Simulation summary

compound  space group  system  theory  remark  result
Zr-V-Ga compound ZrV2Ga4  I4/mmm, #139  (101) surface, film 8.0 angstroms in thickness  HSE06  -  electronic DOS in a window of about ±0.2 eV centered on the Fermi energy 0.495 states/eV per atom
Ca-In-Ga compound CaIn2Ga2  I4/mmm, #139  (100) surface, film 9.1 angstroms in thickness  HISS  -  electronic DOS in a window of about ±0.2 eV centered on the Fermi energy 0.349 states/eV per atom
Ti-Mn-Co compound Ti4MnCo5  P4/mmm, #123  (110) surface, film 4.2 angstroms in thickness  r2SCAN  doubtful  electronic DOS in a window of about ±0.2 eV centered on the Fermi energy 0.819 states/eV per atom; spin polarization near the Fermi level -29.78 %; maximum site-projected spin moment 3.818 Bohr magnetons
lanthanum aluminum silicide La2AlSi  P2_1/m, #11  -  LDA  -  electronic DOS in a window of about ±0.2 eV centered on the Fermi energy 0.916 states/eV per atom